First-principles data

* HCoOCl (P6$_{3}$mc, #186): r2SCAN+rVV10 largest on-site spin moment 2.631 Bohr magnetons
* MnSnSb2O8 (Cmmm): HISS (remark: not the ground state) largest on-site spin moment 4.400 Bohr magnetons
* Cr$_{3}$Se$_{8}$ (R$\bar{3}$, #148): HSEsol largest on-site spin moment 2.987 Bohr magnetons
* Rb$_{3}$CrH$_{6}$ (Fm$\bar{3}$m, #225): r²SCAN largest on-site spin moment 2.091 Bohr magnetons
* Li$_{7}$TaO$_{6}$ (R3, #146), point defect Ge$_\text{Li}$ (site 1 of 3), sublattice concentration 1/14: r²SCAN (remark: doubtful: two programs disagree under PBEsol) largest on-site spin moment 0.669 Bohr magnetons
* akimotoite (MgSiO3) (R-3), Rh substituting for Mg, 1 in 14: PBEsol (remark: doubtful: differences from other cells or methods may come from unequal k-meshes, smearings or other settings) largest on-site spin moment 0.700 Bohr magnetons
* Rb$_{2}$RhCo$_{2}$S$_{4}$(110) slab (Fmmm, #69), 7.4-Å-thick slab: HSE06 largest on-site spin moment 1.889 Bohr magnetons
* Ca$_{2}$FeO$_{3}$Br (P4/nmm, #129), 2D form, 2-layer stack: HSE06+D3(BJ) (remark: not the ground state) largest on-site spin moment 4.027 Bohr magnetons
* elpasolite Cs$_{2}$NaUCl$_{6}$: r²SCAN largest on-site spin moment 2.695 Bohr magnetons
* Rb$_{2}$CoI$_{4}$ (P2$_{1}$/m, #11): LDA largest on-site spin moment 2.346 Bohr magnetons
* TeS (P1, #1), point defect N$_\text{S}$ (site 3 of 3), sublattice concentration 1/12: MS1 largest on-site spin moment 0.219 Bohr magnetons
* BaOsF$_{6}$ (R$\bar{3}$, #148): HISS largest on-site spin moment 1.293 Bohr magnetons
* Na$_{2}$Ba$_{2}$UO$_{2}$S$_{4}$ (P$\bar{1}$, #2), point defect P$_\text{O}$, sublattice concentration 1/6: PBEsol (remark: doubtful) largest on-site spin moment 0.617 Bohr magnetons
* TiCoPtGa (R3m, #160): r²SCAN largest on-site spin moment 1.698 Bohr magnetons
* KOsF$_{6}$ (potassium hexafluoroosmate(V)) (R$\bar{3}$, #148): MS2 largest on-site spin moment 2.208 Bohr magnetons
* AlVO$_{4}$ (aluminum vanadate) (Pnc2, #30), point defect Br$_\text{O}$ (next to 2 Al and 1 V), sublattice concentration 1/16: PBEsol (remark: doubtful: differences from other cells or methods may come from unequal k-meshes, smearings or other settings) largest on-site spin moment 0.385 Bohr magnetons